Computed values

According to LDA, the (110) surface of CrNiN2 (space group I-42d) (7.6 Å film) (remark: doubtful: it includes the strain energy of another functional's geometry) has a surface formation energy of 1.87 J/m².

According to PET-OMat-S (machine-learned potential), the (11-20) surface of InMnGaF6 (space group P312) (10.9 Å film) has a surface formation energy of 0.35 J/m².

According to r2SCAN, the (100) surface of La4GaSb (space group C2/c) (4.1 Å film) has a surface formation energy of 0.99 J/m².

At the r2SCAN level, the Ti₄VGe₃(1 0 0) surface (space group I4/mcm, No. 140) (d_slab = 9.9 Å) shows a surface formation energy of 2.19 J/m².